Q: What does PBEsol ΔSCF on r2SCAN+rVV10 geometries give for a surface O atom (bonded to H and Si, and to Hf of the adsorbate; level with the adsorbate-free surface's top heavy atom) beside the adsorbed product of the step O-Hf(NEtMe)3* + NH3 → O-Hf(NH2)(NEtMe)2* + HNEtMe (earlier: Hf(NEtMe)4 binds at O-H and loses NEtMe as HNEtMe) on α-cristobalite SiO2(101) with 4.9 single silanols per nm² (coverage 0.61 per nm²) (remark: its lab check passed, but had no case like this; the product may have lower forms)?
A: The O 1s BE (vs. E<sub>vac</sub> of the adsorbate-free surface, one-point calibration to experiment) is 538.86 eV and the O 1s core-level shift with respect to the substrate line is 0.91 eV.

Q: What does r2SCAN ΔSCF on r2SCAN+rVV10 geometries give for a surface O atom (bonded to 3 Al; accepting an H bond from O; 2.9 Å below the adsorbate-free surface's top heavy atom) beside intact adsorbed SiCl2 on amorphous Al<sub>2</sub>O<sub>3</sub> surface with OH at an areal density of 7.2 nm⁻² (coverage 0.90 per nm²) (remark: its lab check passed, but had no case like this; one small patch, and a learned potential made the glass; the surface is metastable, as it has a lower form; at best metastable, as a reacted form is lower; a bond of the surface opens)?
A: The O 1s BE (vs. E<sub>vac</sub> of the adsorbate-free surface, one-point calibration to experiment) is 535.93 eV, the O 1s core-level shift with respect to the substrate line is -0.10 eV, the O 1s core-level shift excluding final-state screening, relative to the same line of the substrate is -0.17 eV and the screening component of the substrate-referenced oxygen 1s binding-energy shift is 0.07 eV.

Q: What does r2SCAN ΔSCF on r2SCAN+rVV10 geometries give for chlorinated monoclinic HfO2(-111), with 2.3 terminal Cl and 6.9 bridging Cl per nm² (remark: its lab check passed, but had no case like this)?
A: The interior O 1s XPS peak position (ca. 6 Å deep) on a vacuum-referenced binding-energy scale calibrated with one measured line is 537.05 eV.

Task: estimate the r2SCAN ΔSCF on r2SCAN+rVV10 geometries result for an O atom (in O2S; bonded to S, and to Si of the surface) of reacted SO2 (inserted into a surface Si-Si bond) on H–Si(100)(2×1) with one Si–H bond per dimer atom (coverage 0.85 per nm²) (remark: its lab check passed, but had no case like this; other products may be lower).
Answer: O 1s BE (vs. E<sub>vac</sub> of the adsorbate-free surface, one-point calibration to experiment) 536.33 eV